Computed values

Ti-Al compound TiAl₄ in Immm, no. 71, (001)-oriented surface, 14.0 Å film by PBE → E_vac − E_F 4.64 eV